Simulation summary

With DD-PBE0 on HSE06 geometries, we obtain for substitutional Cd in germanium (at the measured lattice, charge 0, spin 1, about C3v symmetry, nucleus: Ge with 4 Ge at 2.44 to 2.45 Å, 3.93 Å from the atom with the most spin, mean of 3 alike) (remark: probably depends on the cell's size; sensitive to the k-mesh; the isotropic part lacks core polarization) an a_iso(⁷³Ge) of -0.94 MHz and a ⁷³Ge axial hyperfine parameter b (defined by A∥ = a + 2b) of -0.64 MHz.
With hybrid DFT (HSE06), we obtain for Ir on Ge's site in rutile GeO2 in P42/mnm (charge 0, spin 1/2, about D2h symmetry, nucleus: Ge with 6 O at 1.86 to 1.91 Å, 3.46 Å from the atom with the most spin, mean of 4 alike) (remark: the isotropic part lacks core polarization) an a_iso(⁷³Ge) of 1.98 MHz and a ⁷³Ge axial hyperfine parameter b (defined by A∥ = a + 2b) of 0.03 MHz.
With hybrid DFT (HSE06), we obtain for Sn on the Ge site paired with a Si vacancy in zinc blende SiGe (an ordered alloy, charge 0, spin 1, about C3v symmetry, nucleus: Ge with 4 Si at 2.40 to 2.44 Å, 4.04 Å from the atom with the most spin, mean of 3 alike) (remark: the ground state is unsure; probably depends on the cell's size; the isotropic part lacks core polarization) an a_iso(⁷³Ge) of -2.53 MHz and a ⁷³Ge axial hyperfine parameter b (defined by A∥ = a + 2b) of -0.67 MHz.